## clean (110) facet of Mo, full inhibitor layer of acetylacetone (enol) (bound by Hacac → C5H7O2* + ½ H2), 1.54 nm² periodic slab, molecular surface concentration 3.3 nm⁻²
r²SCAN+rVV10 results
remark: this form may be reached only by further steps
⟨d(C–Mo)⟩ for bonds to the surface: 2.37 angstrom
⟨d(O–Mo)⟩ for bonds to the surface: 2.19 angstrom
mean Bader charge of the largest adsorbed fragment of a molecule: -1.74 e
change in surface dipole moment per simulation cell from the uninhibited surface (positive when its positive end faces outward): 1.39 e Å